Calculated properties

Calculations on the reaction C2H3O2* + H2O → AcOH + OH* at a full inhibitor layer of acetic acid (bound by AcOH + OH* → C2H3O2* + H2O; 3.4 per nm²) on amorphous SiO₂ with 4.1 OH/nm² (1.45 nm² surface unit cell, gas-phase pressure of 10 Pa) with transition-state theory on HSE06-D3(BJ)//r2SCAN+rVV10 (remark: r2SCAN+rVV10 missed its lab check on layers' densities and losses; one patch of a glass that a learned potential made; the loss may only thin the layer; the saddle covers only part of the step; the slab has a lower form) yield a log10 of the site-normalized net reaction rate in s⁻¹ at 150 °C, with competing channels neglected of -0.3, a log10 of the site-normalized net reaction rate in s⁻¹ at 250 °C, with competing channels neglected of -0.3, a log10 of the site-normalized net reaction rate in s⁻¹ at 350 °C, with competing channels neglected of -0.2 and a log10 of the site-normalized net reaction rate in s⁻¹ at 450 °C, with competing channels neglected of -0.1.